{"formula": "Na9Li4Fe3Zr4Ti4O27", "sg": "P321", "xc": "r2SCAN", "maximum local moment m_max [Bohr magnetons]": 3.55, "saturation magnetization [T]": 0.00, "min(E_non-FM) − EFM [meV per magnetic atom]": -395.4}
{"formula": "monoclinic Co5Ge (cobalt germanide)", "sg": "C2/m", "xc": "r2SCAN", "maximum local moment m_max [Bohr magnetons]": 1.95, "saturation magnetization [T]": 1.51, "abs((N_↑ − N_↓)/(N_↑ + N_↓)) at EF [%]": 57, "min(E_non-FM) − EFM [meV per magnetic atom]": 108}
{"formula": "orthorhombic LiBe4P3 (lithium beryllium phosphide)", "sg": "Cmcm", "xc": "AFQMC on cohesion (against r2SCAN)", "AFQMC correction to the cohesive energy [eV atom⁻¹]": -0.09}
{"formula": "hexagonal BaPdSc2O6 (barium palladium scandium oxide)", "sg": "P63/mcm", "xc": "r2SCAN+rVV10", "ΔEf [eV atom⁻¹]": -2.7}